Calculated properties

Zr4N3 in No. 12 | LDA | density of states N(E) averaged over approximately E_F ± 0.2 eV: 0.380 states/eV per atom
C40 TaSi2 in P6422 | PBEsol | density of states N(E) averaged over approximately E_F ± 0.2 eV: 0.369 states/eV per atom
Y2GaAl4Si in No. 38, (001) biaxial strain, ε_∥ = +1.5%, ε_⊥ = 0 | LDA | density of states N(E) averaged over approximately E_F ± 0.2 eV: 0.264 states/eV per atom
WMo2Ni2 in No. 107 | AM05 | density of states N(E) averaged over approximately E_F ± 0.2 eV: 0.379 states/eV per atom